Calculated properties

A Ga atom (bonded to 4 O; 3.96 Å from the defect) at an O vacancy (charge 0; the missing O was bonded to 2 Ga and 1 Zn; nearest metals Ga at 1.5 Å, Ga at 1.8 Å, Zn at 2.7 Å, Ga at 3.4 Å and Zn at 3.5 Å) in amorphous multicomponent oxide with In, Ga and Zn cations in a mole ratio of 1:3:2 was studied in r2SCAN meta-GGA (remark: such values missed their lab check; a learned potential made the glass), where its ⁷¹Ga C_Q equals -23.8 MHz and its EFG tensor asymmetry equals 0.66.
Within LAK on r²SCAN geometries, a Ga atom (bonded to 6 O; 3.63 Å from the defect) at interstitial H (charge +1; as a hydroxyl; nearest metals Ga at 2.3 Å, Ga at 2.3 Å, Ga at 2.5 Å, Ga at 2.9 Å and In at 3.2 Å) in amorphous InGaO_x (In/Ga = 1/1) (remark: such values missed their lab check; a learned potential made the glass) is found to have a ⁷¹Ga C_Q of 12.8 MHz.
Within LAK on r²SCAN geometries, a Ga atom (bonded to 5 O; 3.71 Å from the defect) at an O vacancy holding one H (charge -1; as H on metal; the missing O was bonded to 3 In and 1 Zn; nearest metals Zn at 1.6 Å, In at 2.0 Å, In at 2.3 Å, In at 2.5 Å and Ga at 3.6 Å) in amorphous InGaZnO4 (remark: such values missed their lab check; a learned potential made the glass; metals trap two of the electrons, and in HSE06 such forms are almost never as stable as charge +1) is found to have a ⁷¹Ga C_Q of -12.1 MHz.
Within HSE06 on r²SCAN geometries, a Ga atom (bonded to 4 O at 1.85 to 1.96 Å) in amorphous InGaO_x (In/Ga = 1/5) (pristine, quenched model 2) (remark: such values missed their lab check; a learned potential made the glass) is found to have a ⁷¹Ga C_Q of 28.6 MHz.